Au interstitial migration in 3C-SiC (charge state +1) was studied in RPA+ on r2SCAN's orbitals (remark: this method missed its lab check), where its activation energy for 3D migration equals 1.69 eV.
Within r2SCAN on a learned potential's paths, O vacancy diffusion in columbite-type MgNb₂O₆ (ion charge: -2, path: the easiest) is found to have an E_m of 1.05 eV.